## 3C-SiC (F-43m), Bi on Si's site, charge +1, no free-carrier scattering
HSE06 (partly with r2SCAN force constants) + T-matrix and Boltzmann transport results
remark: the same calculation in r2SCAN missed its lab check on dopants that give free carriers; the defect's scattering is probably a little low; rough, as it's largely extrapolated to long waves; from a small supercell, whose images affect the defect strongly
phonon thermal conductivity at 300 K and a defect density of 1 × 10²¹ cm⁻³: 46.0 W/m-K